| compound | symmetry | system | method | result |
|---|---|---|---|---|
| D019 SnTi₃ | P6₃/mmc | (0001) face, 7.0 Å thin film | RPBE | density of states within about 0.2 eV of the Fermi level 1.946 states/eV per atom |
| D023 titanium trialuminide | - | - | DFT (r2SCAN) | density of states within about 0.2 eV of the Fermi level 0.318 states/eV per atom |
| delta′-dititanium nitride | I4₁/amd | (110) face, 4.4 Å thin film | vdW-DF-cx | density of states within about 0.2 eV of the Fermi level 1.318 states/eV per atom |
| FeCoNi2 | Pmmm | (110) surface, 6.0 Å film | DFT (r2SCAN) | density of states within about 0.2 eV of the Fermi level 0.724 states/eV per atom; spin polarisation near the Fermi level -62.63 %; largest spin moment on one atom 3.088 μB |
| trigonal dititanium carbide | R3̄m | - | DFT (PBE) | density of states within about 0.2 eV of the Fermi level 0.639 states/eV per atom; mean Fermi velocity 2.871 10⁵ m/s |
| alpha-ZrSi | Pnma | - | DFT (PBEsol) | density of states within about 0.2 eV of the Fermi level 0.259 states/eV per atom |
| FeCo | Pm3̄m | (110) face, 8.0 Å thin film | DFT (PBEsol) | density of states within about 0.2 eV of the Fermi level 0.706 states/eV per atom; spin polarisation near the Fermi level -55.65 %; largest spin moment on one atom 2.826 μB |
| Si3C | P3m1 | - | PBE+D3(BJ) | density of states within about 0.2 eV of the Fermi level 0.198 states/eV per atom; mean Fermi velocity 4.933 10⁵ m/s |